* amorphous phase of InGaZnO4 (270 K/ps quench), O atom (bonded to 2 In and 1 Ga; to 3 In and 1 Ga without the defect; 2.87 Å from the defect) at an O vacancy with one H 4.6 Å away (charge +1; as H on metal; the missing O was bonded to 1 In and 3 Zn; the metals nearest to the vacant site are Zn at 1.9 Å, Zn at 2.3 Å, In at 2.6 Å, Zn at 2.9 Å and Ga at 3.2 Å): DFT-r2SCAN (remark: such values missed their lab check; a learned potential made the glass; includes a lasting rearrangement of the glass) quadrupole coupling C_Q of ¹⁷O 5.49 MHz, field-gradient asymmetry η 0.49